Calculated properties

| crystal | symmetry | functional | Zr 4d PDOS per atom integrated over occupied states | P 3p PDOS per atom integrated over occupied states | S 3p PDOS per atom integrated over occupied states | centre of gravity of the occupied S 3p states with respect to the top of the valence band [eV] |
|---|---|---|---|---|---|---|
| ZrP2S6 | Fdd2 | r2SCAN+rVV10 | 2.6 | 2.9 | 4.5 | -2.12 |